| formula | case | theory | remark | E_seg,min (from a bulk Mo substitutional site, negative if bound) [eV] |
|---|---|---|---|---|
| Se at the Σ5 (210)[001] symmetric tilt grain boundary in bcc Mo | one solute atom per 0.89 nm² | DFT (PBEsol) | the same calculation in r2SCAN missed its lab check | -1.60 |